Simulation summary

gas-phase reaction SiH2ClOH + H2O → SiH2(OH)2 + HCl; ωB97X-D3(BJ); d(Si–O) of the new bond in the first product 1.65 angstrom; MBO of the newly formed Si–O bond in product 1 1.20; Hirshfeld charge of Si in the first product 0.46 e; H–Cl internuclear separation for the new bond in the second-listed product 1.28 angstrom; Mayer bond order between the newly bonded H and Cl atoms in the second product 0.99
second intermediate in the aqueous cleavage of the Si-O bond of SiF3-OAl(OH)3⁻ (a cluster model of a silicate of Al) by OH⁻, 3 further explicit waters, etchant at 1 mol/L, associative path; at this point: adduct; B3LYP-D4/C-PCM (remark: continuum solvation is poor at so high a charge); silicon–oxygen separation along the bond to the leaving group 1.616 angstrom
the first transition state in the aqueous cleavage of the Si-O bond of SiF3-OH by H3PO4 with H3O⁺, 3 further explicit waters, etchant at 1 mol/L, its parts already together, associative path; at this point: Si-O forms; B3LYP-D4/C-PCM; silicon–oxygen separation along the bond to the leaving group 1.617 angstrom; magnitude of the unstable-mode frequency 143 1/cm; internuclear distance of the nascent Si–O bond 2.206 angstrom; attack angle relative to the bond to the leaving group 84 °
the first transition state in the aqueous cleavage of the Si-O bond of Si(OH)3-OSO2OH (a cluster model of SiO2 in sulfuric acid) by OH⁻ with N(CH3)4⁺, 3 further explicit waters, etchant at 1 mol/L, its parts already together, associative path; at this point: Si-O forms; B3LYP-D4/C-PCM; silicon–oxygen separation along the bond to the leaving group 1.719 angstrom; magnitude of the unstable-mode frequency 139 1/cm; internuclear distance of the nascent Si–O bond 2.303 angstrom; attack angle relative to the bond to the leaving group 175 °